RPBE + transition-state theory with r2SCAN vibrations run on Al3Zr in I4/mmm, stoichiometric crystal, D023 structure (remark: the same calculation in r2SCAN missed its lab check on diffusion in compounds; may not be converged with the cell's size; a lower path may exist) finished: Arrhenius activation energy of the c-axis mass-transport diffusion coefficient of Zr (not the tracer coefficient) at 300 °C = 4.88 eV, log₁₀ of the c-axis Zr diffusivity for net mass transport (not the tracer diffusivity) in cm²/s at 100 °C = -65.3, log₁₀ of the c-axis Zr diffusivity for net mass transport (not the tracer diffusivity) in cm²/s at 300 °C = -42.3, log₁₀ of the c-axis Zr diffusivity for net mass transport (not the tracer diffusivity) in cm²/s at 400 °C = -35.9
PBEsol + transition-state theory with r2SCAN vibrations run on zirconium monosilicide (ZrSi) in Cmcm, 0.2 at.% excess Zr (remark: the same calculation in r2SCAN missed its lab check on diffusion in compounds; a lower path may exist) finished: E_a of the net-transport (non-tracer) diffusivity of Zr along a at 300 °C = 4.08 eV, base-10 logarithm of the net-transport diffusion coefficient of zirconium along [100], as distinct from its tracer value, in cm²/s at 100 °C = -57.7, base-10 logarithm of the net-transport diffusion coefficient of zirconium along [100], as distinct from its tracer value, in cm²/s at 300 °C = -38.5, base-10 logarithm of the net-transport diffusion coefficient of zirconium along [100], as distinct from its tracer value, in cm²/s at 400 °C = -33.1
RPBE + transition-state theory with r2SCAN vibrations run on ZrAl in Cmcm, 0.2 at.% excess Al (remark: the same calculation in r2SCAN missed its lab check on diffusion in compounds; a lower path may exist) finished: E_a of the net-transport (non-tracer) diffusivity of Zr along a at 300 °C = 3.52 eV, base-10 logarithm of the net-transport diffusion coefficient of zirconium along [100], as distinct from its tracer value, in cm²/s at 100 °C = -50.1, base-10 logarithm of the net-transport diffusion coefficient of zirconium along [100], as distinct from its tracer value, in cm²/s at 300 °C = -33.6, base-10 logarithm of the net-transport diffusion coefficient of zirconium along [100], as distinct from its tracer value, in cm²/s at 400 °C = -29.0
r2SCAN + transition-state theory with r2SCAN vibrations run on zirconium disilicide (ZrSi2) in Cmcm, 0.2 at.% excess Si (remark: this method missed its lab check on diffusion in compounds; a lower path may exist) finished: E_a of the net-transport (non-tracer) diffusivity of Zr along a at 300 °C = 2.90 eV, base-10 logarithm of the net-transport diffusion coefficient of zirconium along [100], as distinct from its tracer value, in cm²/s at 100 °C = -45.1, base-10 logarithm of the net-transport diffusion coefficient of zirconium along [100], as distinct from its tracer value, in cm²/s at 300 °C = -31.4, base-10 logarithm of the net-transport diffusion coefficient of zirconium along [100], as distinct from its tracer value, in cm²/s at 400 °C = -27.7, a-axis diffusion prefactor D_0 for net transport of zirconium, not tracer = 1e-06 cm²/s, ΔV* for Zr diffusion ∥ a (net transport, not tracer) = -0.10 atomic volumes